First-principles data

bulk solid phase of HfF4 (space group C2/c), etch reaction HfF4(s) + 3 Hdmae(g) → HfF(dmae)3(g) + 3 HF(g) (dmae = 2-dimethylaminoethoxide) / ωB97M-V//r2SCAN+rVV10 (remark: only r2SCAN+rVV10 has a lab check's verdict) / overall reaction energy per atom removed: 2.47 eV
GaF3 (01-12) facet at its site of sixfold coordination, reaction Ga(NMe2)* + F* + Ga(NMe2)3(g) → Ga(NMe2)2* + GaF(NMe2)2(g) at a top Ga atom (originally bonded to 6 F), surface area of 2.01 nm² per cell / rev-vdW-DF2//r2SCAN+rVV10 (remark: not checked against measurements; a state may be metastable) / ligand uptake energy (negative = exothermic): -0.37 eV
hydroxylated α-Al2O3(1-102), with 4.1 terminal OH and 4.1 bridging OH per nm², band of the O-H stretch of OH bonded to Al and Hf (the higher in wavenumber of 2 such; one mode per cell) at the reacting site after the step O-H* + HfCl4 → O-HfCl3* + HCl, 1.2 nm² cell / r2SCAN+rVV10 (remark: such values missed their lab check in r2SCAN+rVV10; the product may have lower forms) / harmonic frequency: 3799 cm^-1 / anharmonic frequency (Morse estimate): 3612 cm^-1 / ν̃_harm with H replaced by ²H: 2766 cm^-1
zircon-type O4SiZr, P substituting for Si complexed with a Si vacancy, minimum-energy configuration at every charge state / DD-r2SCAN (remark: not checked against measurements) / relaxation volume ΔV_rel of the 0 charge state: 4.0 Å^3
layered hexagonal AlN (layers constrained to be planar) doped with 18.8% Mg on the cation sublattice and charge-compensated by 6.25% vacancies on the N sublattice, σ = 0, single SQS configuration, Al39Mg9N45 / DFT (LDA) (remark: not checked against measurements) / lattice constant a: 3.337 Å / unit-cell edge c: 4.135 Å
AlN, Zn substituting for Al complexed with a N vacancy, net magnetization 1 μB (q = -1), 0 μB (q = -2) / DFT-HSE06 / (−/2−) defect level above the top of the valence band: 5.42 eV / (−/2−) defect level below the bottom of the conduction band: 0.17 eV
In-Ga-Zn oxide (amorphous, 5:1:6 metal atomic ratio), In atom (with a share of the trapped electrons; neighbours O at 2.13, 2.27, 2.27, 2.28 and 2.37 Å; nearest metal Zn at 2.94 Å; 2.2 Å from the defect) at an O vacancy (charge 0; the missing O was bonded to 3 In; nearest metals In at 1.5 Å, In at 2.2 Å, In at 2.6 Å, In at 3.5 Å and Zn at 3.5 Å) / DFT-r2SCAN (remark: not checked against measurements; a learned potential made the glass; includes a lasting rearrangement of the glass; with the core hole its sign may differ) / In 1s binding energy shift without final-state effects, relative to the In average in the defect-free film: 0.49 eV / initial-state In 1s core-level binding energy shift relative to the same atom in the defect-free structure: 0.46 eV
P_Zr in a-Zr41Si11N48, mean value over the sites sampled / PBEsol on r2SCAN geometries (remark: not checked against measurements; a learned potential made the glass; some hops don't start from their lowest state; sites were chosen for an easy hop of the host's atom) / energy barrier for hopping into an adjacent Zr vacancy: 1.03 eV
CMo (space group P-6m2, #187), Na substituting for Mo / DFT-r2SCAN / Bader charge on Na: 0.77 e / local magnetic moment on Na: 0 μ_B / defect relaxation volume: 3.0 Å^3 / shortest Na-C interatomic distance: 2.34 Å / shortest Na-Mo interatomic distance: 2.77 Å
aqueous-phase B–O bond breaking in the B(OH)F-OSi(OH)3 borosilicate-glass cluster model by two molecules of HF, with 3 extra water molecules treated explicitly, 1 mol L⁻¹ preassembled etchant, via an associative pathway / B3LYP-D4/C-PCM (remark: this method missed its lab check; rough, as its top isn't a saddle; a lower path may exist) / increase in Gibbs energy at 25 °C across the pair of points setting the barrier in ωB97M-V: 48.3 kJ/mol
In-Ga-Zn oxide (amorphous, 4:1:1 metal atomic ratio), Zn atom (bonded to 4 O; 3.67 Å from the defect) at an O vacancy holding one H (charge -1; as H on metal; the missing O was bonded to 3 In; nearest metals In at 2.0 Å, In at 2.1 Å, In at 2.3 Å, In at 3.1 Å and In at 3.3 Å) / DFT-r2SCAN (remark: not checked against measurements; a learned potential made the glass; metals trap two of the electrons, and in HSE06 such forms are almost never as stable as charge +1; includes a lasting rearrangement of the glass; without the cell's charged background, about 0.2 eV higher per unit of positive charge; with the core hole its sign may differ) / Zn 1s binding energy shift without final-state effects, relative to the Zn average in the defect-free film: -0.07 eV / initial-state Zn 1s core-level binding energy shift relative to the same atom in the defect-free structure: -0.20 eV
clean GaSb (110), reaction GeH4(g) → GeH3* + H* (dissociative adsorption; GeH3 goes to the Ga atom and H to the Sb atom) at two bonded surface atoms (bare Ga and bare Sb), A = 1.58 nm² per surface cell / RPBE//r2SCAN+rVV10 (remark: r2SCAN+rVV10 missed its lab check on barriers) / Ea (relative to the adsorbed state): 1.04 eV / apparent activation energy (TS relative to the separated reactants): 1.17 eV / Ea,rev: 0.65 eV / overall energy barrier (largest rise from any state to a later one): 1.17 eV